Calculated properties

rVV10 gives C7H8N4Te (P2_1) (-3% isotropic strain within the (010) plane) (remark: doubtful) an electron effective mass of 3.90 m_0.
PBEsol gives Cu6TaVTe8 (P-4m2) an electron effective mass of 1.10 m_0.
LAK gives La2GeBr2 (P-3m1) (+1.12% shear strain between [1-100] and [11-20]) (remark: doubtful) an electron effective mass of 0.38 m_0.
vdW-DF2 gives InB2N3 (P6_3/m) (under 1 GPa pressure) an electron effective mass of 0.36 m_0.
rVV10 predicts that C12H4F4Cl2O2 (P-1) has an electron effective mass of 2.02 m_0.
r²SCAN gives BaPbMnO4 (I4mm) (remark: doubtful) an electron effective mass of 0.44 m_0.
r²SCAN+D3(BJ) gives CHN5O3 (Cc) (remark: doubtful) an electron effective mass of 8.45 m_0.
HSE06 gives GeO2 (P2_1) an electron effective mass of 0.47 m_0.
LDA gives HgHfN2 (P3m1) an electron effective mass of 0.13 m_0.
HSE06+D3 gives C10H8FNO2S (P-1) (remark: doubtful) an electron effective mass of 4.48 m_0.
mBEEF gives LiAuCl2 (R-3m) an electron effective mass of 0.66 m_0.
r²SCAN gives NiWO4 (P2/c) (uniaxially strained by +4.5% along [010]) an electron effective mass of 1.13 m_0.